W₂SO₉ (space group Cmmm) by PBE → formation enthalpy -1.41 eV/atom
Bi₂SnTe₄ (space group I4̄m2) by PET-OMat-S (machine-learned potential) → formation enthalpy -0.14 eV/atom; vs experimental value: Bi2SnTe4 (R-3m): formation enthalpy -170.5 kJ/mol (298 K, EMF)
ordered InGa₀.₅Al₀.₅Se₃ (space group Cm) by MACE-MPA-0 (machine-learned potential) → formation enthalpy -0.56 eV/atom
Sn₂HgCaLi₄ (space group R3̄m) by PBE → formation enthalpy -0.42 eV/atom